[r2SCAN+rVV10 with HSE06 band edges] monoclinic LaGaTe2 (#11), N_Te center, 2e site, x = 0.7, y = 0.25, z = 0.42, in the growth limit that most favours the defect: defect formation energy ΔH_D,q (q = 0, E_F = E_V) = 3.27 eV, defect formation energy ΔH_D,q (q = -1, E_F = E_V) = 3.28 eV